DFT results

compound  space group  method  Ge$_{4}$Si–Ge$_{4}$Sn mixing energy (C2/m endmembers as reference) [meV atom⁻¹]
monoclinic ordered Ge$_{0.8}$Sn$_{0.1}$Si$_{0.1}$  Cm, #8  PBEsol  10.24